First-principles data

A surface Cu atom (bonded to 9 Cu, and to O of the adsorbate; 0.1 Å above the adsorbate-free surface's top heavy atom) beside intact adsorbed PO(OMe)3 on clean (111) surface of copper (surface coverage 1.14 nm⁻²) was studied in r2SCAN on r2SCAN+rVV10 geometries, where its Bader charge on Cu in the ground state equals 0.18 e and its Q_Bader of Cu (final state, incl. core-hole charge) equals 0.68 e.

Ge on Al's site in ScAl (Pm-3m) (rich limits set by the pure elements or spontaneous vacancies, ignoring other compounds) was studied in PBEsol on r2SCAN geometries (remark: not checked against measurements), where its heat of solution of bulk germanium at the Sc-rich limit equals -1.19 eV and its heat of solution of bulk germanium at the Al-rich limit equals -0.26 eV.

Within r2SCAN, a Ga dangling bond (backed by three N) with added NH2 near the interface of HfO2 on GaN(0001) (0.7 Å deep in GaN, interface 1, Ga-face (0001) GaN/HfO2) (remark: one site in one model; the site was built around H, so may be tight; a lower structure may be missing; the passivant also bonds to other atoms; its depth differs with its charge; not checked against measurements) is found to have a passivation reaction energy (negative if exothermic) exchanging atoms with N2 molecules and H2 molecules at a Fermi level at mid-gap of GaN of -1.76 eV and a ΔE_pass for NH3 → 1/2 H2 passivation (exothermic < 0), E_F at midgap of GaN of -0.77 eV.

Within PBEsol on r2SCAN+rVV10 geometries, a ferroelectric o-phase (Pca21) HfO2 (001) layer between two grounded Ti-terminated TiN (111) contacts (8 cation planes thick, rock-salt TiN strained to fit the film, abrupt single-domain model, polarization counted from cubic fluorite, with 1/2 O removed for each outermost cation at its top interface, at the top electrode) (remark: the same calculation in r2SCAN+rVV10 missed its lab check; electrons in the film probably pin an interface's barrier; includes any change in the interface's bonding) is found to have an electron barrier with polarization pointing away from the electrode minus that with it pointing toward the electrode of 0.68 eV.

Within r2SCAN, the recoil ejection of Al from the surface of aluminum (110) (clean starting surface, added oxygen coverage 1.1 nm⁻²) (θ = 0° kick along the outward normal to Al, anchored by 6 Al-Al and 1 Al-O bonds, 0.43 Å below the highest atom, 0.90 nm² cell, 0 K) is found to have an average Al-Al bond length to the surface before the kick of 2.75 angstrom, a length of the Al-O bond anchoring it to the surface prior to recoil of 1.82 angstrom, a pre-recoil Bader charge Q_B of the Al that receives the kick of 0.61 e, an average Bader charge on the bonded Al neighbours prior to recoil of 0.15 e and an average Bader charge on the bonded O neighbours prior to recoil of -1.77 e.

Aluminum-site hafnium in wurtzite aluminum nitride (total magnetization (μB): 0 for q = +1, 1 for q = 0) was studied in r2SCAN (remark: such barriers missed their lab check, and real ones can be far lower), where its electron capture barrier E_b (classical, CCD, initial charge state q = +1) equals 0.03 eV and its E_b (Marcus), electron capture, q = +1 equals 0.04 eV.

An O atom (of a hydroxyl; neighbours Ga at 2.08 Å (which has 5 O), Ga at 2.10 Å (5 O), Ga at 2.14 Å (5 O); H at 0.970 Å; 0.97 Å from the defect) at interstitial H (charge +1; as a hydroxyl; nearest metals Ga at 2.5 Å, Ga at 2.5 Å, Zn at 2.5 Å, Zn at 2.5 Å and Ga at 2.6 Å) in amorphous oxide of Ga and Zn in the atomic ratio 5:1 was studied in r2SCAN with half a core hole (remark: such values missed their lab check; a learned potential made the glass; includes a lasting rearrangement of the glass), where its shift in the O K-edge absorption threshold with respect to the same atom without the defect equals 1.96 eV and its E_centroid(with defect) − E_centroid(without defect) for the same atom's O K-edge absorption equals 1.23 eV.

Within r2SCAN+rVV10, a surface Ti atom (bonded to 5 N, and to C of the adsorbate; level with the adsorbate-free surface's top heavy atom) beside intact adsorbed CF3 on bare TiN(100) (coverage 0.86 per nm²) is found to have a d_Ti-N of 2.13 angstrom and a d(Ti–C_ads) of 2.27 angstrom.

the reaction Cu(hfac)(cod)* → Cu(cyclo[CCH2CH2CHCHCH2CH2CH])(hfac)* + H* on Al-terminated θ-CuAl2(001) precovered with 21.9 Cu per nm² (1.83 nm² cell, cod: 1,5-cyclooctadiene, hfac: hexafluoroacetylacetonate) was studied in rev-vdW-DF2 (remark: this method missed its lab check on clean surfaces' barriers; the surface itself rearranges; counts from the reactant's rearranged layer; the layer is metastable; the clean surface was searched harder than the layer; it binds differently on the clean surface), where its change in apparent activation energy relative to the clean surface, both measured from the gas phase equals 0.48 eV.

A defect pair of an interstitial hydrogen atom and nitrogen-site carbon in h-boron nitride (P63/mmc) (experimental lattice constants, q = 0) was studied in r2SCAN (remark: such values missed their lab check), where its mean initial-state N 1s binding energy shift of 6 atoms at 2.7 Å from the defect centre, relative to the pristine crystal equals -0.10 eV and its mean initial-state N 1s binding energy shift of 3 atoms at 3.0 Å from the defect centre, relative to the pristine crystal equals 0.09 eV.

the reaction AlH3(N(CH3)3)* → AlH2(N(CH3)3)* + H* on Al/Ir-terminated IrAl(110) precovered with 2.9 PF3 per nm² (1.02 nm² cell) was studied in harmonic transition-state theory on rev-vdW-DF2 (remark: this method missed its lab check on clean surfaces' barriers; may be too fast, as any rise to the separated fragments isn't counted), where its log10 of the reactive sticking coefficient at 300 °C, neglecting site blocking by the layer equals 0.0.

the transition state for the gas-phase protolysis reaction NbCl2F3 + HCl → NbCl3F2 + HF (on the singlet surface) was studied in ωB97X-D3(BJ), where its magnitude of ν_imag equals 641 cm-1 and its sum of Hirshfeld atomic charges Σq over the fragment from reactant 1 equals 0.00 e.

the gas-phase formation of SiH3Br and BH2Br from SiH2Br2 and BH3 via ligand exchange was studied in ωB97X-D3(BJ), where its reacting Si-Br bond length in reactant 1 equals 2.20 angstrom, its first-reactant Mayer bond order for the Si–Br bond that undergoes reaction equals 1.18, its Hirshfeld partial charge on the Si atom of the first reactant equals 0.30 e, its bond distance d(B–H) (reactant 2, reacting bond) equals 1.20 angstrom, its Mayer bond order in reactant 2 of the B–H bond involved in the reaction equals 0.98 and its q_Hirshfeld(B) in reactant 2 equals 0.18 e.

An In atom (bonded to 5 O; 2.85 Å from the defect) at interstitial H (charge -1; as a hydroxyl; nearest metals Zn at 2.5 Å, In at 2.8 Å, In at 3.0 Å, In at 3.1 Å and Zn at 3.2 Å) in amorphous oxide with a metal composition of In:Ga:Zn = 2:1:2 was studied in LAK on r2SCAN geometries (remark: such values missed their lab check, which had only other elements; a learned potential made the glass; metals trap two of the electrons, and in HSE06 such forms are almost never as stable as charge +1), where its ¹¹⁵In nuclear quadrupole coupling constant (C_Q) equals -253 MHz.

An ordered monolayer of the phosphonic acid C18H39O3P (R-PO(OH)2 → RPO3H* + ½ H2, R = octadecyl) on bare ZrN(100) (3.82 molecules per nm², 2 per cell) was studied in BEEF-vdW on rev-vdW-DF2 geometries (remark: not checked against measurements), where its energy of reaction per attached molecule starting from the unfunctionalised substrate and the gas (negative if downhill) equals -4.70 eV and its work function of the bare surface equals 2.71 eV.

Within r2SCAN+rVV10, an individual Ir atom on the (111) surface of Pd (remark: this method missed its lab check on metal adatoms; the slab's magnetism may be an artefact) is found to have an adsorption energy referenced to the isolated gas-phase atom (negative if bound) of -4.542 eV.

Al on Hf's site next to N on O's site in HfO2 (Pca21) (charge +1, spin 1/2, on the O site with 3 Hf at a mean 2.10 Å, about C1 symmetry, nucleus: Hf with 7 O at 2.05 to 2.27 Å, 3.06 Å from the atom with the most spin) was studied in HSE06 (remark: the electron may be partly the host's own; the isotropic part lacks core polarization), where its principal component of A(¹⁷⁷Hf) with the smallest absolute value equals 24.3 MHz, its ¹⁷⁷Hf principal hyperfine coupling constant (middle by magnitude) equals 24.5 MHz and its largest-magnitude principal value of the ¹⁷⁷Hf hyperfine tensor equals 31.0 MHz.

A defect pair of aluminum-site calcium and aluminum-site carbon in alpha-aluminium oxide (charge -3, spin 1/2, about C1 symmetry, nucleus: Al with 3 O at 1.77 to 1.86 Å and 1 C at 2.04 Å, 2.04 Å from the atom with the most spin) was studied in r2SCAN on HSE06 geometries, where its local spin population from Voronoi analysis equals 0.011 electrons.

Within r2SCAN+rVV10, a substrate-free ZrO2 film 6 cation layers thick, cut parallel to the (111) plane of the monoclinic P21/c crystal (no surface passivation, Al incorporated mid-film on Zr sites, 2 per 49 Å² cell along with 1 oxygen vacancy) (remark: not checked against measurements; the k-mesh can miss a band edge) is found to have a higher of the two faces' vacuum levels minus the valence band edge energy of 7.11 eV, an IP (surface with the lower vacuum level) of 6.71 eV, an electron affinity χ on the side with the higher vacuum level of 3.15 eV, an electron affinity E_ea of the termination with the lower vacuum energy of 2.75 eV and a calculated bandgap (counting any surface states) of 4.0 eV.

Vacancy-assisted gallium migration in hexagonal molybdenum phosphide (P-6m2) (P sublattice, paired with V_P, rich limits at the elemental references or the onset of spontaneous vacancy formation, other compounds not considered) was studied in RPBE on r2SCAN geometries (remark: the same calculation in r2SCAN missed its lab check; diffusion in real samples may be far faster), where its Mo-rich activation energy for diffusion via equilibrium vacancies equals 3.36 eV and its P-rich activation energy for diffusion via equilibrium vacancies equals 4.61 eV.

CaAu2 (Imma) (averaged over orientations, single crystal with fully diffuse surfaces) was studied in RPBE + a Boltzmann size-effect model (remark: not checked against measurements; its bulk resistivity comes from a calculation that missed its lab check), where its resistivity of a 5 nm wide square wire at 295 K equals 51.9 μΩ·cm, its resistivity of a 10 nm wide square wire at 295 K equals 34.0 μΩ·cm, its resistivity of a 20 nm wide square wire at 295 K equals 25.0 μΩ·cm and its resistivity of a 50 nm wide square wire at 295 K equals 19.8 μΩ·cm.

Within r2SCAN+rVV10, the band of the Mo-H stretch of MoH bonded to three Cl and O (one mode per cell) at the reacting site after the step O-MoCl4* + SiH4 → O-MoHCl3* + SiH3Cl (earlier: MoCl5 binds at O-H and loses Cl as HCl) on (101) surface of α-cristobalite SiO2 with 4.9 Q³ silanols/nm² (lateral cell size 1.6 nm²) (remark: not checked against measurements; noisy force constants; the product may have lower forms) is found to have a per-cell infrared absorption intensity for light polarized normal to the surface of 4.9 km/mol.

Sc-doped InGaZnO4 (R3m, 6.25% of Zn sites, 7.7×10²⁰ cm⁻³) (Ga/Zn layer-ordered crystal, periodic neutral dopants, pristine r2SCAN cell, no SOC) was studied in TASK on r2SCAN geometries (remark: not checked against measurements), where its ratio of doped to pristine band group velocity at the Fermi level, with supercell folding corrected for equals 0.99, its unfolded spectral weight at the Fermi level equals 99 %, its projection of the band onto Sc atoms at the Fermi surface equals 0.3 % and its fraction of the band on the replaced host atom prior to doping, at the Fermi surface equals 0.5 %.

A defect pair of a substitutional platinum dopant and a substitutional bismuth dopant in diamond cubic silicon (Fd-3m) (total magnetic moment 1 μB for q = 0 and 0 μB for q = -1, metastable configuration at q = -1) was studied in DD-r2SCAN (remark: the spin is unsure; from an extrapolated curve; such barriers missed their lab check, and real ones can be far lower), where its electron capture barrier E_b (classical, CCD, initial charge state q = 0) equals 0.18 eV and its classical h⁺ capture barrier (CCD curve crossing, q_initial = -1) equals 2.43 eV.